Computed values

## monoclinic FrSeO2F (010) (space group #11), 13.2 Å thin film
r²SCAN results
surface energy: 0.20 J/m2

## MgRhPdZn (space group F-43m), (110) surface, 4.3 Å film
HSE results
remark: doubtful: it includes the strain energy of another functional's geometry
surface energy: 1.47 J/m2

## rhombohedral CaNiO3 (11-20) (space group #167), 8.0 Å thin film
r²SCAN results
surface energy: 1.17 J/m2

## orthorhombic HfTiSi (010) (space group #62), 9.1 Å thin film
optB88-vdW results
remark: doubtful: it includes the strain energy of another functional's geometry
surface energy: 2.28 J/m2

## monoclinic SrAu2Sn2 (100) (space group #11), 9.5 Å thin film
rev-vdW-DF2 results
remark: doubtful: it includes the strain energy of another functional's geometry
surface energy: 0.73 J/m2

## monoclinic Fe2Co2Al7 (010) (space group #12), 3.7 Å thin film
r²SCAN results
remark: doubtful
surface energy: 2.12 J/m2

## ZrCoC (space group P-62m), (10-10) surface, 20.6 Å film
r2SCAN+rVV10 results
surface energy: 2.62 J/m2

## tetragonal BaAl2Te4 (100) (space group #125), 16.9 Å thin film
HSE results
surface energy: 0.17 J/m2

## Rh5Pt2 (space group I4/mmm), (100) surface, 4.0 Å film
r2SCAN+SOC results
remark: doubtful: it includes the strain energy of another functional's geometry
surface energy: 2.43 J/m2

## rhombohedral Sc4Au3In (11-20) (space group #166), 12.0 Å thin film
r2SCAN+SOC results
remark: doubtful: it includes the strain energy of another functional's geometry
surface energy: 1.15 J/m2

## tetragonal Sr3YZn4 (110) (space group #123), 13.2 Å thin film
PET-MAD-S 1.6 (machine-learned potential) results
surface energy: 0.67 J/m2

## hexagonal Y3PtAl3Si2 (10-10) (space group #189), 17.8 Å thin film
PET-OMAD-S (machine-learned potential) results
surface energy: 1.27 J/m2

## rhombohedral SrPd2Al (11-20) (space group #166), 8.7 Å thin film
HSE results
remark: doubtful: it includes the strain energy of another functional's geometry
surface energy: 1.00 J/m2

## Pt3S2Se2Te2 (space group Cm), (010) surface, 3.8 Å film
GGA-PBEsol results
surface energy: 0.51 J/m2

## Tl5Cl3Br2 (space group C2/m), (010) surface, 4.4 Å film
PET-OMat-S (machine-learned potential) results
surface energy: 0.07 J/m2

## tetragonal Zr2Ge (001) (space group #129), 7.7 Å thin film
DFT-LDA results
remark: doubtful: it includes the strain energy of another functional's geometry
surface energy: 1.88 J/m2

## Zr2Se (space group P63/mmc), (11-20) surface, 5.2 Å film
HISS results
remark: doubtful: it includes the strain energy of another functional's geometry
surface energy: 1.72 J/m2

## monoclinic Ag4Cu (110) (space group #15), 8.7 Å thin film
PET-MAD-S 1.6 (machine-learned potential) results
surface energy: 1.13 J/m2

## Ba2LaRh (space group P4/nmm), (101) surface, 8.0 Å film
GGA-PBEsol results
surface energy: 0.62 J/m2

## MgHg2Zn2Se5 (space group I-4m2), (100) surface, 4.2 Å film
GGA-PBEsol results
surface energy: 0.27 J/m2

## MgScHf (space group P4/nmm), (100) surface, 6.3 Å film
r²SCAN results
surface energy: 1.43 J/m2

## HfZrO (space group P3m1), (11-20) surface, 4.8 Å film
HSE results
remark: doubtful: it includes the strain energy of another functional's geometry
surface energy: 1.96 J/m2

## monoclinic Nb2TiC3 (010) (space group #12), 4.7 Å thin film
GGA-PBEsol results
surface energy: 3.65 J/m2

## orthorhombic MgZn2Te3 (110) (space group #20), 11.8 Å thin film
SevenNet-0 (machine-learned potential) results
surface energy: 0.34 J/m2